First-principles data

NaTi2CO2 [P-3m1]
functional: r²SCAN+rVV10
volume: 10 Å³/atom

γ-titanium monohydride [P4₂/mmc]
functional: r2SCAN
volume: 10 Å³/atom